First-principles data

- a-In–Ga–Zn–O with cation ratio In:Ga:Zn = 1:1:4, O atom (bonded to 1 Ga and 3 Zn; 3.98 Å from the defect) at interstitial H (charge +1; as a hydroxyl; nearest metals Zn at 2.4 Å, Ga at 2.4 Å, Zn at 2.6 Å, In at 2.7 Å and Ga at 3.3 Å): LAK on r²SCAN geometries (remark: such values missed their lab check; a learned potential made the glass; includes a lasting rearrangement of the glass; the sign means little, as η is near 1) C_Q(¹⁷O) 1.78 MHz
- short-circuited Pt(111)/wurtzite Al0.67Sc0.33N(0001)/Pt(111) capacitor, 8 cation planes thick, ordered alloy with zigzag chains of the rarer cation, fcc Pt strained to fit the film, single domain, with 1/3 F added for each outermost cation at its top interface, polarized toward the top interface: PBEsol on r²SCAN+rVV10 geometries (remark: not checked against measurements) Φ_n(top interface) − Φ_n(stoichiometric top interface) -1.17 eV
- InGaZnO4 (amorphous, quench rate = 3 K/ps), O atom (neighbours Ga at 1.84 Å (which has 4 O), Zn at 2.02 Å (4 O), In at 2.18 Å (5 O), Zn at 2.20 Å (5 O)), defect-free, melt-quenched sample 5, broadened by 1 eV, energy scale aligned to the experimental peak of ZnO: LAK with a full core hole on r²SCAN geometries (remark: not checked against measurements; a learned potential made the glass) O K-edge absorption cross section at the 1st of 2 peaks 1.11 Mb, O K-edge absorption cross section at the 2nd of 2 peaks 0.69 Mb
- the reaction Ru(dmpd)2* → Ru(CH3C(CH)CHC(CH2)CH3)(dmpd)* + H* on Ru(0001) precovered with 3.8 NH per nm², 1.59 nm² cell, dmpd: 2,4-dimethylpentadienyl: RPBE//rev-vdW-DF2 ΔE_TS relative to the clean surface (gas-phase reference for both) 0.78 eV
- Al,W co-doped antipolar orthorhombic Pbca ZrO2 with 6.25% Al and 3.12% W on the cation sites, stress-free, Zr29Al2WO64 SQS supercell, one configuration: HSE06 on r²SCAN+rVV10 geometries (remark: not checked against measurements) ΔE relative to the polar Pca2_1 phase 19.5 meV per formula unit
- *MoO2I2 → *MoO2I + *I on Mo(110) predosed with iodine to 5.3 atoms nm⁻², surface cell area 1.12 nm²: harmonic transition-state theory on rev-vdW-DF2 (remark: this method missed its lab check on clean surfaces' barriers; the layer rearranges into a higher form than its reference, and a lower one may exist; no saddle, and the path may rise further; may be too fast, as any rise to the separated fragments isn't counted) log10 of the rate constant of the forward reaction in s⁻¹ at 200 °C 6.3, log10 of the rate constant of the forward reaction in s⁻¹ at 300 °C 7.4, log10 of the rate constant of the forward reaction in s⁻¹ at 400 °C 8.1, log10 of the reactive sticking coefficient at 300 °C, neglecting site blocking by the layer 0.0
- α-cristobalite SiO2(101) with 4.9 silicon–hydrogen bonds per nm², one impact of a neutral 25 eV Ar atom, θ = 0°, impact point 0.1 Å from the uppermost Si atom, impact parameter 0.68 Å to an H at +1.3 Å and 0.10 Å to an Si at 0 Å relative to the top, T_s = 0 K, depth positive below the highest host atom, negative above: r²SCAN molecular dynamics (remark: one trajectory, not a mean) distance from the projectile to the nearest atom at 1.2 fs 2.95 angstrom, distance from the projectile to the nearest atom at 7.1 fs 2.34 angstrom, distance from the projectile to the nearest atom at 13 fs 1.86 angstrom, distance from the projectile to the nearest atom at 19.7 fs 1.95 angstrom, distance from the projectile to the nearest atom at 26.2 fs 1.73 angstrom, distance from the projectile to the nearest atom at 31.6 fs 1.56 angstrom
- MoP (molybdenum phosphide) in P-6m2, no. 187, F interstitial, F incorporated from HF with loss of H2, at its preferred site coordinated to 3 Mo and 6 P: RPBE on rescaled r²SCAN geometries (remark: not checked against measurements) energy of solution ΔE_sol (ZPE not included) 4.07 eV, solution energy E_sol with r²SCAN ZPE 4.04 eV
- P at the coincidence interface of Ir(111) with N-terminated wurtzite AlN(000-1), one solute atom per 0.77 nm², matched at 4:3 surface cells, rotated by 30°, AlN strained by 1% and 1%: PBEsol (remark: the same calculation in r2SCAN missed its lab check; an idealized interface, with no sites tried inside the AlN; the fracture surfaces are metastable; includes a transfer of charge that parted faces wouldn't have) effect of solute on work of separation, per solute atom, Rice-Wang (positive = cohesion-enhancing, negative = embrittling), AlN-side fracture surface carrying the solute -2.14 eV
- gaseous BMe3(NHMe2)⁺, doublet, cation of: (dimethylamine)trimethylboron: ωB97X-D3(BJ) distance from the B centre to the nearest ligand C atom 1.572 angstrom, longest center-to-ligand B–C distance 2.128 angstrom, r(B-N) 1.598 angstrom, minimum bond angle θ(C–B–C) 97 degrees, maximum C-B-C angle 124 degrees, smallest C–B–N bond angle 101 degrees
- amorphous Ga-Zn-O with Ga:Zn = 5:1, Zn atom (bonded to 4 O at 1.97 to 2.09 Å), quenched sample no. 8, free of defects: r2SCAN (remark: such values missed their lab check; a learned potential made the glass) ⁶⁷Zn quadrupolar coupling constant C_Q 23.2 MHz, asymmetry parameter η of the electric field gradient tensor 0.20
- bare tetragonal SrTiO3(001), TiO2-ended, ordered monolayer of the phosphonic acid C8H19O3P (R-PO(OH)2 → RPO3H* + H*, R = octyl, H* on a surface anion), packing density 2.2 molecules/nm², 2 per supercell: optB88-vdW on rev-vdW-DF2 geometries (remark: not checked against measurements) ΔE_rxn per molecule (vs uncoated surface + gas, negative if favourable) -3.87 eV